First-principles data

According to PBEsol, site-exchange disorder in RuAl [Pm-3m] (Bragg–Williams order parameter 0.75, with 1 for perfect order and 0 for complete disorder, initialized ferromagnetically) has an average local moment magnitude of 0.03 Bohr magnetons and a largest local magnetic moment magnitude of 1.25 Bohr magnetons.